Computed values

We ran ωB97M-V//ωB97X-D3(BJ) on the gas-phase dissociative ionization e⁻ + BH(OEt) → BH + OEt⁺ (rearranged) + 2 e⁻ (remark: not checked against measurements) and found that its thermochemical onset at 0 K is 11.26 eV. We ran LAK + Boltzmann transport with a constant relaxation time on BaZn2Si2 in I4/mmm (r2SCAN structure) (remark: the same calculation in r2SCAN missed its lab check on Hall coefficients for a constant mean free path; a component's sign depends on the scattering that is assumed) and found that its low-field Hall coefficient R$_0$ for H ∥ a at T = 295 K is 6.20 ×10⁻¹⁰ m³/C, its ordinary Hall resistivity per unit field ρ$_H$/B at 295 K for weak B along c (negative for electron-like conduction) is -2.38 ×10⁻¹⁰ m³/C and its directionally averaged low-field Hall coefficient R$_0$ at T = 295 K is 3.34 ×10⁻¹⁰ m³/C. When an isolated neutral Ga–I atom pair (lowest-energy state found, zero impact parameter, as a function of c.m. collision energy) is calculated with scalar-relativistic ωB97M-V (remark: not checked against measurements), the closest-approach distance at 1000 eV is 0.653 Å and the closest-approach distance at 3000 eV is 0.4641 Å. When a nearest-neighbor $\mathrm{V_{Ga}}$–$\mathrm{B_{Ga}}$ pair in wurtzite GaN (charge 0, spin 3/2, about C1 symmetry, nucleus: Ga with 4 N at 1.92 to 1.99 Å, 3.62 Å from the atom with the most spin) is calculated with r²SCAN on HSE06 geometries (remark: the isotropic part lacks core polarization; in a test radical the isotropic part was over 25% off the all-electron value), the isotropic hf interaction constant a of ⁶⁹Ga is -34.9 MHz and the ⁶⁹Ga anisotropic hyperfine parameter b (A∥ = a + 2b) is 0.27 MHz. We ran r²SCAN on N-doped Ge (Fd-3m, 3.4×10²⁰ cm⁻³, 0.781 at.% substitutional N) (neutral dopants in a periodic supercell, undoped r2SCAN lattice parameters) (remark: not checked against measurements) and found that its computed change in E$_g$ due only to the lattice strain from the dopants is 0.024 eV. When the gas-phase dissociation Zr(NEtMe)⁺ (rearranged) → Zr⁺ + NEtMe is calculated with ωB97M-V//ωB97X-D3(BJ) (remark: not checked against measurements; an atom's spin-orbit lowering may be too small), the dissociation energy D_0 is 4.29 eV. We ran scalar-relativistic ωB97M-V on an isolated neutral Rh–I atom pair (lowest electronic state found, relative to the separated-atom limit) (remark: not checked against measurements) and found that its interaction potential at an internuclear distance of 0.8 Å is 661.9 eV, its interaction potential at an internuclear distance of 0.9 Å is 417.5 eV, its interaction potential at an internuclear distance of 1 Å is 269.3 eV, its interaction potential at an internuclear distance of 1.1 Å is 173.7 eV, its interaction potential at an internuclear distance of 1.2 Å is 111.4 eV and its interaction potential at an internuclear distance of 1.3 Å is 71.71 eV. We ran HSE06 on r²SCAN geometries on a Zn atom (neighbours O at 1.91, 2.00 and 2.08 Å; nearest metal Ga at 2.77 Å; 3.38 Å from the defect) at an O vacancy holding one H (charge 0; as H on metal; the missing O was bonded to 3 Ga; nearest metals Ga at 1.8 Å, Ga at 1.9 Å, Ga at 2.8 Å, Ga at 2.9 Å and Zn at 3.4 Å) in amorphous Ga-Zn-O with Ga:Zn = 5:1 (remark: a learned potential made the glass; the structure isn't a minimum in HSE06; this form is never the stable one in HSE06) and found that its s-orbital spin population in the atom's PAW sphere is 0.062 electrons, its p component of the local spin magnetization in the PAW sphere is 0.051 electrons and its d contribution to the atomic spin moment inside the PAW sphere is 0.005 electrons.